Simulation summary

[r2SCAN+rVV10] single-layer α-In2Se3-structured GaInSe3 with atomic planes Se/Ga/Se/In/Se from the bottom up, the polar form is the one with its fourfold metal below, uniform polarization reversal at fixed lattice, starting with the fourfold metal below and sixfold above, s is the path length over all atoms (remark: not checked against measurements): height of the middle anion above the metals' mean at s = 0.33 Å = 0.29 Å, height of the middle anion above the metals' mean at s = 0.67 Å = 0.27 Å, height of the middle anion above the metals' mean at s = 1 Å = 0.22 Å, height of the middle anion above the metals' mean at s = 1.34 Å = 0.16 Å, height of the middle anion above the metals' mean at s = 1.68 Å = 0.09 Å, height of the middle anion above the metals' mean at s = 1.97 Å = 0.03 Å